Task: estimate the r2SCAN meta-GGA result for ZnY₂F₈ in C2, no. 5.
Answer: density 4.45 g/cm³ and cohesive energy 5.42 eV/atom